Calculated properties

an O vacancy with added 2 F near the interface of orthorhombic Hf0.5Zr0.5O2(100) on amorphous SiO2 (depth into orthorhombic Hf0.5Zr0.5O2 from interface 1: 0.3 Å) was studied in HISS (remark: one site in one model; the defect moves or rebonds away from this site; not checked against measurements), where its passivation reaction energy (negative if exothermic) exchanging atoms with F2 molecules (Fermi level at mid-gap of orthorhombic Hf0.5Zr0.5O2) equals -6.90 eV and its passivation reaction energy (negative if exothermic) from 2 HF, releasing H2 (Fermi level at mid-gap of orthorhombic Hf0.5Zr0.5O2) equals -0.82 eV.

the aqueous equilibrium [Ga(C2O4)(H2O)4]⁺ + C2O4²⁻ ⇌ [Ga(C2O4)2(H2O)2]⁻ + 2 H2O (ligand, in any protonation state: oxalate) was studied in LC-ωPBE-D3(BJ)/SMD//B3LYP-D4 with no outer waters (remark: the same calculation in ωB97M-V/SMD missed its lab check; the method's mean absolute error on like measurements is 8.8 log units), where its log K for binding at 25 °C equals 20.8.

Within CCSD(T)//PBE0-D3(BJ), the gas-phase reaction PH2(iBu) → PH + isobutane (remark: not checked against measurements) is found to have a heat of reaction at 298 K (ΔH, negative if exothermic) of 183.0 kJ mol⁻¹.

a stack of two antiparallel PtSe2 monolayers slipping from the AbC AcB to the AbC BaC stacking sequence (+2% equibiaxial strain, bottom-up stacking notation, uppercase anions) was studied in rev-vdW-DF2 (remark: not checked against measurements; sensitive to the choice of valence shells), where its interlayer BE equals 22.94 meV Å⁻², its energy barrier to lateral sliding of the layers equals 33.30 meV per unit cell, its interlayer sliding barrier per unit area equals 2.681 meV Å⁻² and its peak shear stress between the layers equals 620 MPa.

Within LDA, vacancy-compensated Tm-doped Hf0.5Zr0.5O2 (monoclinic, P21/c) with 18.8% Tm on cation sites and 4.69% vacancies on O sites (σ = 0, single SQS configuration, Hf13Zr13Tm6O61) (remark: not checked against measurements) is found to have a min(a_pc, b_pc, c_pc) of 5.132 Å, an intermediate axis length of the pseudocubic unit cell of 5.164 Å and a longest pseudocubic lattice parameter of 5.267 Å.

an antiparallel bilayer of boron phosphide on MoS2 in AbA Ac stacking (site order bottom to top, uppercase = anion, coherently strained layers) was studied in HSE06-D3(BJ) on r2SCAN+rVV10 geometries (remark: not checked against measurements), where its potential step (top vacuum minus bottom vacuum) equals 96.7 mV.

Within optB88-vdW//rev-vdW-DF2, the reaction Ru(EtCp)(dmpd)* → Ru(EtCp)* + dmpd* on Ru(0001) precovered with 1.3 dmpd per nm² (1.59 nm² cell, dmpd: 2,4-dimethylpentadienyl) (remark: the same calculation in rev-vdW-DF2 missed its lab check on clean surfaces' barriers; only an estimate, as no saddle converged) is found to have an energy barrier for the surface reaction from the adsorbed initial state of 1.20 eV.

Within RPBE//rev-vdW-DF2, Ti(N(CH3)2)2(NH3) adsorbed on N/Ti-terminated TiN(100) (remark: the same calculation in rev-vdW-DF2 missed its lab check) is found to have a formation energy relative to Ti(s), CH4(g), NH3(g) and H2(g) of 3.92 eV.

the gas-phase reaction BH2(NCO) → BH + HNCO was studied in r2SCAN-D4//PBE0-D3(BJ) (remark: not checked against measurements; the program warned about an electronic state), where its heat of reaction at 298 K (ΔH, negative if exothermic) equals 481.8 kJ mol⁻¹.

polar orthorhombic (Pca21) ZrO2 with Y on 6.25% of the cation sites and compensating vacancies on 1.56% of the O sites ((111) film at +1% biaxial strain, one quasi-random Zr30Y2O63 cell, uniform polarization reversal with the polar and spacer layers swapping roles) was studied in r2SCAN+rVV10 (remark: not checked against measurements), where its ferroelectric switching barrier equals 26.9 meV per formula unit, its end-point energy difference of the switching path (final minus initial) at fixed dopant arrangement equals 13.6 meV per formula unit, its half of the polarisation reversal 2P_s along the c-axis equals 44.8 μC/cm² and its out-of-plane component of the spontaneous polarization (P_s) equals 25.7 μC/cm².

Within ωB97M-V/SMD//B3LYP-D4 with 12 explicit outer waters, the aqueous complexation reaction [Fe(NH3)4(H2O)2]2+ + NH3 = [Fe(NH3)5(H2O)]2+ + H2O (remark: this method missed its lab check; the method's mean absolute error on like measurements is 1.8 log units; a species may have a lower form) is found to have a log K for binding at 25 °C of 0.7 and a ΔG° of reaction at 25 °C of -4.2 kJ mol⁻¹.

Within r2SCAN on HSE06 geometries, the vacancy–As complex (VSi–AsSi) in alpha-quartz SiO2 (charge 0, spin 1/2, about C1 symmetry, nucleus: O with 1 O at 1.33 Å and 1 Si at 1.69 Å, part of the defect, 1.33 Å from the atom with the most spin) is found to have an electric quadrupole interaction constant eQV_zz/h of O-17 of -12.9 MHz and a net spin within the atom's Voronoi cell of 0.272 electrons.

Within ωB97M-V/SMD//B3LYP-D4, transition state 2 of the Si(OSiH3)(OH)2-OSiH3 + NH2O⁻ reaction in aqueous solution (Si–O scission, cluster model of SiO2) (3 further explicit waters, etchant at 1 mol/L, associative path; at this point: Si-O breaks) is found to have a Wiberg bond index of the Si–O bond to the leaving group of 0.19, an IAO charge on the central Si atom of 1.89 e and a partial charge on the leaving oxygen from intrinsic atomic orbital analysis of -1.06 e.

Within r²SCAN, Si solute at the Cu Σ5(210)[001] STGB (fcc) (solute coverage of 1.17 nm⁻²) (remark: this method missed its lab check) is found to have a min. E_seg, E(most stable segregation site) − E(most stable site in bulk Cu) of -0.38 eV.

Within GGA-PBEsol, polar o-ZrO2 with 12.5% of the cations replaced by Cr and 3.12% of the O sites left vacant as compensation (unstressed, one Zr28Cr4O62 SQS, uniform polarization inversion, polar → tetragonal → reversed polar) (remark: the same calculation in r2SCAN+rVV10 missed its lab check; the tetragonal structure is distorted; real films switch at far lower fields) is found to have an intrinsic switching field from the maximum slope of the energy path, forward of 30.3 MV/cm and an intrinsic coercive field from max. dE/dP along the path, backward switching of 26.6 MV/cm.

Within PBE0-D3(BJ)//ωB97X-D3(BJ), gaseous ZrMe2 (name: dimethylzirconium) (remark: not checked against measurements) is found to have a vertical electron detachment energy of the anion of 0.59 eV.

Within r²SCAN, Ta in Im-3m ([111] tensile test under a steady hydrostatic tensile preload of 2 GPa, otherwise free to deform, stress and strain zeroed after preloading) (remark: the structure may change to another form before the highest stress; past the first instability in r2SCAN) is found to have a stiffness of the softest long-wavelength acoustic mode at a tensile strain of 20% of 21.4 GPa and a stiffness of the softest long-wavelength acoustic mode at a tensile strain of 32.5% of -9.7 GPa.

Within PBE0-D3(BJ), the gas-phase reaction SiH3(iBu) → SiH4 + Me2C=CH2 (remark: not checked against measurements) is found to have a heat of reaction at 298 K (ΔH, negative if exothermic) of 111.5 kJ mol⁻¹ and a ΔS_rxn at 298 K and 1 bar of 136 J/(mol K).

Within ωB97M(2)//PBE0-D3(BJ), the gas-phase reaction [VF4]2 → 2 VF4 (remark: not checked against measurements; a ground state's spin is unsure) is found to have a ΔH_298K of dissociation of 49.9 kJ mol⁻¹.

Within PBE0-D3(BJ)//ωB97X-D3(BJ), the RuCl + F⁺ + 2e⁻ channel in the electron ionization of gas-phase RuFCl (remark: not checked against measurements) is found to have a thermodynamic threshold energy at 0 K of 22.24 eV.

a regular Hf-O bond near the interface of amorphous HfO2 on monolayer WS2 (2.2 Å into the amorphous HfO2 from interface 1, total charge 0, reaction: Hf-O + H2 → Hf-H + H-O) was studied in HISS (remark: one path at one site in one model; not checked against measurements), where its energy change from the isolated neutral site and gaseous H2 to the initial state equals 0.50 eV, its E_TS − E(site⁰) − E(H2, gas) equals 1.23 eV and its FS energy referenced to the separated reactants, neutral site and gas-phase H2 equals 0.91 eV.

Within r2SCAN molecular dynamics, the recoil ejection of SiHCl from the surface of pristine Si(100) in the p(2×2) buckled-dimer reconstruction after an uptake of 5.1 HCl nm⁻² (6.046 eV center-of-mass recoil of SiHCl along the outward normal, with its Si atom 1.93 Å below the highest atom and 2 Si-Si bonds to the substrate, cell area 1.18 nm², T = 0 K, one trajectory) is found to have an upward displacement of the SiHCl after 291.97 fs of 3.5 Å.

the reaction 1/2 [CoCl2]2(g) + 6 SiH3Cl(g) → CoSi2(s) + 4 SiCl2(g) + 9 H2(g) was studied in rev-vdW-DF2 (remark: this method missed its lab check, putting depositions too far uphill), where its reaction energy without zero-point or thermal corrections equals 1.23 eV, its reaction free energy ΔG(T = 200 °C, p_i = 1 bar for each gas) equals -2.75 eV, its reaction free energy ΔG(T = 300 °C, p_i = 1 bar for each gas) equals -3.48 eV and its reaction free energy ΔG(T = 400 °C, p_i = 1 bar for each gas) equals -4.22 eV.

Within a mean-field microkinetic model on RPBE//rev-vdW-DF2 (worse than guessing on published processes), the MoO2Br2/(CH3)2NNH2 thermal ALD process for Mo on Mo(110) (doses: 10 Pa for 2 s then 100 Pa for 10 s, with 5 s purges) (remark: this model missed its lab check; saturation is unsure, as dense layers rebuild the surface; no growth of Mo; that may be false, as this functional puts deposition too far uphill) is found to have a net Mo loading per cycle at T = 100 °C of 0.00 atoms/nm², a net Mo loading per cycle at T = 200 °C of 0.00 atoms/nm², a net Mo loading per cycle at T = 300 °C of 0.00 atoms/nm² and a net Mo loading per cycle at T = 400 °C of 0.00 atoms/nm².